- bare W(110), reaction HfCl4 → HfCl3* + Cl* at a full inhibitor layer of 1,2,4-triazole (bound by triazole → C2H3N3*; 2.7 per nm²), less one molecule per cell,, 1.48 nm² cell: r2SCAN+rVV10 (remark: an unconfirmed saddle) reacting Hf-Cl distance at the transition state 3.65 Å, reacting Cl-W distance at the transition state 2.55 Å
- W(C2H4)(CO)3 + CO dissociation channel of the isolated W(C2H4)(CO)4 molecule: PBE0-D3(BJ)//ωB97X-D3(BJ) (remark: not checked against measurements) bond dissociation energy at 0 K 2.05 eV
- a-HfO2 (6.7 OH/nm²), reaction [C6H13S]* + Hf(NMe2)4 → NMe2* + [C6H13S]Hf(NMe2)3 (Hf(NMe2)4 = tetrakis(dimethylamido)hafnium) at a full inhibitor layer of hexanethiol (bound by HexSH + OH* → C6H13S* + H2O; 4.2 per nm²), simulation cell cross-section 1.19 nm²: r2SCAN+rVV10 (remark: not checked against measurements; in the adsorbed product the ligand only bridges to the surface; one patch of a glass that a learned potential made) reaction energy (from the separated reactants to the adsorbed products) 1.20 eV
- splitting of surface-bound Si2H6 into 2 surface-bound SiH3 fragments on silicon-terminated NbSi2(10-12): rev-vdW-DF2 (remark: it probably has a faster way to split; the saddle is mainly another motion than the bond's breaking) Si-Si distance in the transition state (breaking bond) 2.45 Å, magnitude of the transition state's imaginary frequency (rigid slab) 88 cm-1, net Bader charge on the adsorbate in the transition state -0.52 e, zero-point correction to the forward barrier -0.03 eV
- amorphous multicomponent oxide with In, Ga and Zn cations in a mole ratio of 4:2:3, O atom (bonded to 3 In and 1 Ga; to 3 In without the defect; 3.32 Å from the defect) at an O vacancy (charge +2; the missing O was bonded to 2 In, 1 Ga and 1 Zn; nearest metals Zn at 1.8 Å, Ga at 2.5 Å, In at 2.6 Å, In at 2.7 Å and Zn at 3.5 Å): DFT (r2SCAN) (remark: such values missed their lab check; a learned potential made the glass; the structure isn't a minimum in HSE06) quadrupole coupling C_Q of ¹⁷O 1.32 MHz, field-gradient asymmetry η 0.86
- the reaction CH3CHC(O)CHCHC* → CH2CHC(O)CHCHC* + H* on Rh(211): optB88-vdW//rev-vdW-DF2 (remark: the same calculation in rev-vdW-DF2 missed its lab check) activation barrier from the adsorbed reactant 0.37 eV
- a-InGaZnO4 model prepared by cooling at 3 K/ps, O atom (bonded to 4 In and 1 Zn; 2.68 Å from the defect) at an O vacancy holding one H (charge -1; as H on metal; the missing O was bonded to 2 In and 1 Ga; nearest metals Ga at 1.7 Å, In at 1.8 Å, In at 2.2 Å, Ga at 3.3 Å and Zn at 3.5 Å): DFT (r2SCAN) (remark: such values missed their lab check; a learned potential made the glass; it may ionize in a larger cell; metals trap two of the electrons, and in HSE06 such forms are almost never as stable as charge +1) quadrupole coupling C_Q of ¹⁷O -2.33 MHz, field-gradient asymmetry η 0.78
- the reaction SiH3Cl* → SiH2Cl* + H* on Mo(110): rev-vdW-DF2 (remark: this method missed its lab check; it probably has a faster way to split; no saddle, as the path falls straight to the products) energy of the proposed path's top above the adsorbed reactant 0.05 eV, energy of the proposed path's top relative to the gas-phase reactant -2.47 eV
- H3O⁺-assisted cleavage of the Si–O bond by H3PO4 in water for the Si(OSiH3)2F-OSiH3 cluster model of SiO2, associative mechanism, 3 additional explicit waters, preformed etchant complex at 1 mol/L: ωB97M-V/C-PCM//B3LYP-D4 (remark: this method missed its lab check) Gibbs energy of the reactant complex relative to the separated reactants (25 °C) 25.4 kJ/mol, Gibbs energy of the first transition state relative to the separated reactants (Si-O forms, 25 °C) 64.6 kJ/mol, Gibbs energy of the first intermediate relative to the separated reactants (adduct, 25 °C) 62.7 kJ/mol, Gibbs energy of the second intermediate relative to the separated reactants (adduct, 25 °C) 67.2 kJ/mol, Gibbs energy of the third transition state relative to the separated reactants (Si-O breaks, 25 °C) 67.9 kJ/mol, Gibbs energy of the product complex relative to the separated reactants (25 °C) 48.0 kJ/mol
- Ga2O3 in the amorphous phase, O atom (bonded to 3 Ga; 3.07 Å from the defect) at an O vacancy (charge +2; the missing O was bonded to 3 Ga; nearest metals Ga at 2.2 Å, Ga at 2.3 Å, Ga at 2.7 Å, Ga at 3.3 Å and Ga at 3.8 Å): DFT (r2SCAN) (remark: such values missed their lab check; a learned potential made the glass) quadrupole coupling C_Q of ¹⁷O 6.17 MHz, field-gradient asymmetry η 0.61
- wurtzite Al0.67Sc0.33N with Zn on 2.08% of the cation sites and O on 2.08% of the anion sites, stress-free, one quasi-random Al31Sc16ZnN47O cell, single domain: DFT (PBEsol) (remark: not checked against measurements) elastic constant C11 293 GPa, elastic constant C12 151 GPa, elastic constant C13 132 GPa, elastic constant C33 172 GPa, elastic constant C44 95 GPa
- gas-phase dissociation CH2SiMe3⁺ (rearranged) → CH3Si(CH)(CH3)2 + H⁺, parent molecule: trimethylsilylmethyl radical: ωB97M-V//ωB97X-D3(BJ) (remark: not checked against measurements) dissociation energy at 0 K 11.46 eV